First-principles data

A (131)-oriented surface of monoclinic Y2Hf3N6 in C2/m, No. 12 was studied in DFT-r2SCAN, where its surface energy γ equals 1.02 J/m².
A v_Cd× center in triclinic Cd3Zn7Al4Se15 in P1, No. 1 (cadmium chemical potential at its upper limit) was studied in r2SCANh, where its formation enthalpy equals 0.23 eV.
Within r2SCAN+rVV10, tetragonal BaPaW2N6 in P4/mmm, No. 123 is found to have a net magnetization of 0.00 Bohr magnetons per atom.
hexagonal CsCdAs in P63/mmc, No. 194 was studied in r2SCAN+rVV10, where its volumetric mass density equals 5.17 g/cc, its decomposition energy ΔEd (compound minus competing phases) equals 42 meV per atom and its E_coh equals 2.25 eV per atom.